{"compound": "freestanding ZrO₂ membrane with (011) faces and 8 cation layers, derived from the polar oIII polymorph (Pca2_1)", "system": "polar axis: c, biaxial strain: +1.5%, adsorbates per 39 Å² cell: 1 OH⁻ (positive face) + 1 H⁺ (negative face)", "method": "r²SCAN+rVV10", "remark": "not checked against measurements; sensitive to the arrangement of H; the k-mesh can miss a band edge", "electron affinity (from the bulk band edge, polarization's positive face) [eV]": 2.98, "electron affinity (from the bulk band edge, polarization's negative face) [eV]": 1.59}
{"compound": "freestanding (110)-oriented monoclinic Hf₀.₅Zr₀.₅O₂ (P21/c) thin film with a thickness of 8 cation layers", "system": "alternating planes of hafnium and zirconium, subjected to a biaxial strain of +3%, pristine surfaces", "method": "r²SCAN+rVV10", "remark": "not checked against measurements; the k-mesh can miss a band edge", "electron affinity (from the bulk band edge, mean of both faces) [eV]": 1.78}
{"compound": "a free-standing (011) film of 8 cation layers cut from monoclinic (P21/c) HfO2", "system": "2×1 cell, bare", "method": "one-shot HSE06 on r²SCAN+rVV10 orbitals and geometries", "remark": "not checked against measurements; the k-mesh can miss a band edge", "electron affinity (from the bulk band edge, mean of both faces) [eV]": 1.35}